Calculated properties

transition-state theory on r2SCAN+rVV10 gives (1-ethyl-1,4-cyclohexadiene)(ethylbenzene)ruthenium adsorbed on OH-terminated amorphous SiO$_{2}$ (4.1 OH nm⁻²) (1.45 nm² surface unit cell) (remark: not checked against measurements; one patch of a glass that a learned potential made; the reference surface relaxed to a lower form; the slab has a lower form) an activation energy of non-dissociative desorption at 250 °C (Arrhenius) of 1.12 eV, a log10 of the prefactor of molecular desorption in s⁻¹ at 250 °C of 18.8, a log10(k$_{des}$/s⁻¹) for molecular desorption at 150 °C of 5.3, a log10(k$_{des}$/s⁻¹) for molecular desorption at 250 °C of 7.9, a log10(k$_{des}$/s⁻¹) for molecular desorption at 350 °C of 9.6 and a log10(k$_{des}$/s⁻¹) for molecular desorption at 450 °C of 10.9.
transition-state theory on HSE06-D3(BJ)//r2SCAN+rVV10 gives HfCl4 adsorbed on β-Si$_{3}$N$_{4}$(0001) with mixed OH/NH termination (6.0 and 6.0 groups per nm², respectively) (1.50 nm² surface unit cell) (remark: not checked against measurements; includes a surface proton's move; the slab has a lower form) an activation energy of non-dissociative desorption at 250 °C (Arrhenius) of 1.54 eV, a log10(k$_{des}$/s⁻¹) for molecular desorption at 150 °C of -1.1, a log10(k$_{des}$/s⁻¹) for molecular desorption at 250 °C of 2.4, a log10(k$_{des}$/s⁻¹) for molecular desorption at 350 °C of 4.8 and a log10(k$_{des}$/s⁻¹) for molecular desorption at 450 °C of 6.5.
transition-state theory on optB88-vdW//r2SCAN+rVV10 gives bis(ethylcyclopentadienyl)ruthenium adsorbed on a full inhibitor layer of trimethoxy(propyl)silane (bound by Si(nPr)(OMe)3 + H* → SiC5H13O2* + CH4O; 1.8 per nm²) on H/O/TiN(111) with a full O layer on the next-layer N sites and an H:O ratio of 1:3, H sitting on O (1.62 nm² surface unit cell) (remark: not checked against measurements; with estimated vibrations) an activation energy of non-dissociative desorption at 250 °C (Arrhenius) of 0.92 eV, a log10(k$_{des}$/s⁻¹) for molecular desorption at 150 °C of 7.3, a log10(k$_{des}$/s⁻¹) for molecular desorption at 250 °C of 9.4 and a log10(k$_{des}$/s⁻¹) for molecular desorption at 350 °C of 10.8.
transition-state theory on rev-vdW-DF2//r2SCAN+rVV10 gives MoOCl4 adsorbed on a full inhibitor layer of butylphosphonic acid (bound by BuPO3H2 + OH* → PC4H10O3* + H2O; 5.4 per nm²), less one molecule per cell, on OH-terminated amorphous Al$_{2}$O$_{3}$ (7.2 OH nm⁻²) (1.11 nm² surface unit cell) (remark: not checked against measurements; one patch of a glass that a learned potential made; the reference layer relaxed to a lower form; the slab has a lower form; with estimated vibrations) an activation energy of non-dissociative desorption at 400 °C (Arrhenius) of 0.68 eV, a log10(k$_{des}$/s⁻¹) for molecular desorption at 250 °C of 10.0, a log10(k$_{des}$/s⁻¹) for molecular desorption at 400 °C of 11.5 and a log10(k$_{des}$/s⁻¹) for molecular desorption at 550 °C of 12.4.
transition-state theory on r2SCAN+rVV10 predicts that tetrakis(tert-butoxo)hafnium adsorbed on a full inhibitor layer of ethanol (bound by EtOH → C2H5O* + ½ H2; 4.7 per nm²) on clean Cu(111) (1.48 nm² surface unit cell) (remark: not checked against measurements; the inhibitors move aside, over an unknown barrier; with estimated vibrations) has an activation energy of non-dissociative desorption at 250 °C (Arrhenius) of 0.81 eV, a log10 of the prefactor of molecular desorption in s⁻¹ at 250 °C of 20.8, a log10(k$_{des}$/s⁻¹) for molecular desorption at 150 °C of 11.1 and a log10(k$_{des}$/s⁻¹) for molecular desorption at 250 °C of 13.0.
transition-state theory on rev-vdW-DF2//r2SCAN+rVV10 gives (cyclopentadienyl)tris(dimethylamido)hafnium adsorbed on Ru(0001) with 1 ML of H in fcc hollow sites (1.01 nm² surface unit cell) (remark: not checked against measurements; a lower, reacted state exists; another reaction may be faster) an activation energy of non-dissociative desorption at 250 °C (Arrhenius) of 0.76 eV, a log10(k$_{des}$/s⁻¹) for molecular desorption at 150 °C of 10.1, a log10(k$_{des}$/s⁻¹) for molecular desorption at 250 °C of 11.8 and a log10(k$_{des}$/s⁻¹) for molecular desorption at 350 °C of 13.0.
transition-state theory on optB88-vdW//r2SCAN+rVV10 gives GeH4 adsorbed on Si(100)-(2×1):Cl with one Cl per dimer atom (1.18 nm² surface unit cell) (remark: not checked against measurements) an activation energy of non-dissociative desorption at 250 °C (Arrhenius) of 0.08 eV, a log10(k$_{des}$/s⁻¹) for molecular desorption at 150 °C of 12.2, a log10(k$_{des}$/s⁻¹) for molecular desorption at 250 °C of 12.4, a log10(k$_{des}$/s⁻¹) for molecular desorption at 350 °C of 12.6 and a log10(k$_{des}$/s⁻¹) for molecular desorption at 450 °C of 12.6.
transition-state theory on optB88-vdW//r2SCAN+rVV10 predicts that RuO4 adsorbed on OH-terminated amorphous TiO$_{2}$ (4.1 OH nm⁻²) (1.46 nm² surface unit cell) (remark: not checked against measurements; one patch of a glass that a learned potential made) has an activation energy of non-dissociative desorption at 250 °C (Arrhenius) of 0.49 eV, a log10(k$_{des}$/s⁻¹) for molecular desorption at 150 °C of 10.3, a log10(k$_{des}$/s⁻¹) for molecular desorption at 250 °C of 11.5, a log10(k$_{des}$/s⁻¹) for molecular desorption at 350 °C of 12.2 and a log10(k$_{des}$/s⁻¹) for molecular desorption at 450 °C of 12.7.
transition-state theory on HSE06-D3(BJ)//r2SCAN+rVV10 predicts that tetrakis(tert-butoxo)hafnium adsorbed on a full inhibitor layer of acetylacetone (enol) (bound by Hacac + OH* → C5H7O2* + H2O; 3.3 per nm²), less one molecule per cell, on OH-terminated amorphous HfO$_{2}$ (6.7 OH nm⁻²) (1.19 nm² surface unit cell) (remark: not checked against measurements; crowded by its periodic images; one patch of a glass that a learned potential made; with estimated vibrations) has an activation energy of non-dissociative desorption at 250 °C (Arrhenius) of 0.85 eV, a log10(k$_{des}$/s⁻¹) for molecular desorption at 150 °C of 10.6 and a log10(k$_{des}$/s⁻¹) for molecular desorption at 250 °C of 12.6.
transition-state theory on rev-vdW-DF2//r2SCAN+rVV10 gives tricarbonyl(trimethylenemethane)ruthenium adsorbed on a full inhibitor layer of butanal (bound by butanal → C4H7O* + H*; 3.8 per nm²), less one molecule per cell, on bare C54-phase TiSi$_{2}$(001) (1.57 nm² surface unit cell) (remark: not checked against measurements; the inhibitors move aside, over an unknown barrier; the slab has a lower form; with estimated vibrations) an activation energy of non-dissociative desorption at 250 °C (Arrhenius) of 0.59 eV, a log10(k$_{des}$/s⁻¹) for molecular desorption at 150 °C of 10.5, a log10(k$_{des}$/s⁻¹) for molecular desorption at 250 °C of 11.9 and a log10(k$_{des}$/s⁻¹) for molecular desorption at 350 °C of 12.8.
transition-state theory on r2SCAN+rVV10 predicts that MoO2Cl2 adsorbed on a full inhibitor layer of pyrrole (bound by pyrrole → C4H4N* + ½ H2; 4.6 per nm²), less one molecule per cell, on bare Mo(110) (1.54 nm² cell) (remark: not checked against measurements; the inhibitors move aside, over an unknown barrier; with estimated vibrations) has an activation energy of non-dissociative desorption at 400 °C (Arrhenius) of 4.41 eV, a log10 of the prefactor of molecular desorption in s⁻¹ at 400 °C of 18.2, a log10(k$_{des}$/s⁻¹) for molecular desorption at 250 °C of -24.3, a log10(k$_{des}$/s⁻¹) for molecular desorption at 400 °C of -14.8 and a log10(k$_{des}$/s⁻¹) for molecular desorption at 550 °C of -8.8.
transition-state theory on r2SCAN+rVV10 predicts that 1,3-diisopropylimidazol-2-ylidene adsorbed on clean W(110) (1.13 nm² surface unit cell) has an activation energy of non-dissociative desorption at 250 °C (Arrhenius) of 4.07 eV, a log10 of the prefactor of molecular desorption in s⁻¹ at 250 °C of 20.0, a log10(k$_{des}$/s⁻¹) for molecular desorption at 150 °C of -28.5, a log10(k$_{des}$/s⁻¹) for molecular desorption at 250 °C of -19.2, a log10(k$_{des}$/s⁻¹) for molecular desorption at 350 °C of -12.9 and a log10(k$_{des}$/s⁻¹) for molecular desorption at 450 °C of -8.4.